Calculated properties

Compound & Space group & System & Method & Remark & Result \\
\hline
2H-MoS₂ (space group P63/mmc) with As replacing 1.56% of the S atoms (5.8×10²⁰ cm⁻³) & - & layered crystal in bulk form, neutral dopant superlattice, r2SCAN+rVV10 cell parameters of the undoped host, SOC excluded & LAK on r²SCAN+rVV10 geometries & not checked against measurements & Fermi level below the valence band edge (undoped host with as many holes in rigid bands) 0.324 eV; density of states at the Fermi level (undoped host with as many holes in rigid bands) 2.9e+21 per eV per cm³ \\
β-gallia & C2/m, no. 12 & defect pair of Be on the Ga site and F on the O site, charge +1, spin 1/2, on the Ga site with 4 O at a mean 1.84 Å and the O site with 3 Ga at a mean 1.91 Å, about C1 symmetry, nucleus: Ga with 6 O at 1.91 to 2.13 Å, 2.13 Å from the atom with the most spin & DFT-HSE06 & the isotropic part lacks core polarization & principal ⁶⁹Ga hyperfine value (smallest in size) -32.4 MHz; principal ⁶⁹Ga hyperfine value (middle in size) -32.6 MHz; principal ⁶⁹Ga hyperfine value (largest in size) -33.6 MHz \\
ordered Ga₀.₂₅Al₀.₇₅P & P4̄3m, no. 215 & C on the Al site, ordered alloy & DFT-r2SCAN & - & Bader charge of the C atom (defect charge +1) -1.07 e; Bader charge of the C atom (defect charge 0) -1.42 e; Bader charge of the C atom (defect charge -1) -1.75 e \\
wurtzite-type Zn₀.₆₇Mg₀.₃₃O containing Si at 2.08% of cation sites and charge-balancing cation vacancies at 2.08% of cation sites & - & no applied stress, one SQS realization with cell contents Zn₃₀Mg₁₆SiO₄₈, uniformly poled (one domain) & DFT (LDA) & not checked against measurements & piezoelectric constant e33 1.47 C/m²; piezoelectric constant e31 -0.68 C/m²; piezoelectric constant e15 -0.49 C/m²; piezoelectric constant e31,f of a clamped film -1.48 C/m² \\